formula	symmetry	case	method	result
W₂Mo₂S₇Se	P3m1, no. 156	pressurized to 1.5 GPa	rev-vdW-DF2	mean atomic volume 17.7 Å³/atom
SnGeSi₂O₈	Pm, no. 6	-2% (001) biaxial strain	PBEsol	mean atomic volume 9.1 Å³/atom
TiNbMo₄	P2/m, no. 10	pressurized to 1.5 GPa	PBEsol	density of states within about 0.2 eV of the Fermi energy 0.751 states/eV per atom
Si₃C₂Ge	P3m1, no. 156	pressurized to 1.5 GPa	PBE	mean atomic volume 13.1 Å³/atom
CoNiGeSi	Pmn2₁, no. 31	-	PBE	mean atomic volume 12.7 Å³/atom
Al₃NP₂	P3m1, no. 156	-	r2SCAN+rVV10	calculated band gap E_g 0.56 eV
Ca₂ZrPbO₆	P4/mmm, no. 123	-	PBEsol	enthalpy of formation -2.39 eV/atom
Al₅Sb₄Bi	I4̄m2, no. 119	-	PBE	theoretical density 4.489 g/cm3; avg. NN distance r_NN 2.708 Å; a-axis lattice constant 4.434 Å; unit cell dimension c 31.27 Å; avg. NN distance at the Al site (4 neighbors) 2.713 Å